At the PBE level, PtNi2 (P-3m1) shows a formation energy from the elements of 0.00 eV/atom.

According to PBEsol, LiC (No. 71) ((001) in-plane biaxial strain of -1.2%) has a lowest zone-centre optic mode frequency (negative when imaginary) of 283.7 cm^-1, an ε_∞ (isotropic average) of 3.460 and a directionally averaged long-wavelength refractive index of 1.860.

According to PET-OMAD-S (machine-learned potential), Mg3SnSe2Te2 (Pmmm) (+2.25% uniaxial strain along [001], other dimensions held) has a strain energy of 3.575 meV per atom and a uniaxial tensile stress (negative in compression) of 2.025 GPa.

According to LDA, CrRu₄NbN₆ (No. 164) (remark: doubtful: it includes the strain energy of another functional's geometry) has a formation energy from the elements of -0.28 eV/atom.

According to CHGNet 0.3.0 (machine-learned potential), NaCuSe (No. 129) (+2% axial strain in the [110] direction) (remark: without LO-TO splitting) has a top zone-centre optical mode of 144 cm^-1.

At the GW (G0W0 from PBE) level, LiCaSb (P4/nmm) (+1% biaxial strain in the (001) plane) shows a calculated minimum direct energy gap of 1.769 eV.

At the PBEsol level, Ba₂NdSbO₆ (No. 148) (-1.2% axial strain in the [0001] direction) shows an avg. transverse strain ε_T of 0.354 %.

At the PET-OMat-S+D3(BJ) (machine-learned potential) level, AlB₅N₆ (No. 38) shows a formation energy from the elements of -1.08 eV/atom.